A Co atom (bonded to 7 C, and to Ir of the surface) of intact adsorbed CoCp(CO)2 on Ir(111), with a quarter layer of O in fcc hollows (2×2) (coverage 0.98 per nm²) was studied in PBEsol ΔSCF on r2SCAN+rVV10 geometries (remark: not checked against measurements; at best metastable, as a reacted form is lower; a bond of the surface opens; less sure for a transition metal in a compound), where its core-level Co 2p3/2 binding-energy shift (relative to Co bonded to 7 C in gaseous CoCp(CO)2, after adding the adsorbate-free surface's work function) equals -1.68 eV.